## alpha-tin(II) oxide (P4/nmm), Mn interstitial defect
HSE06 hybrid DFT results
minimum Mn–O interatomic distance in charge state +2: 2.11 Å
minimum Mn–O interatomic distance in charge state +1: 1.88 Å
minimum Mn–O interatomic distance in charge state 0: 2.04 Å

## zirconium(IV) silicate (ZrSiO4) (I41/amd), Mn interstitial defect
HSE06 hybrid DFT results
minimum Mn–O interatomic distance in charge state +4: 1.84 Å
minimum Mn–O interatomic distance in charge state +3: 1.83 Å
minimum Mn–O interatomic distance in charge state +2: 1.97 Å
minimum Mn–O interatomic distance in charge state +1: 2.00 Å
minimum Mn–O interatomic distance in charge state 0: 2.02 Å
minimum Mn–O interatomic distance in charge state -3: 2.00 Å